formula, space group, method, E_f [eV/atom]
MoPd₆Ti, Pmm2, r2SCAN, -0.34
Cu₂SiTe₄Zn, I-4, r²SCAN+rVV10, -0.21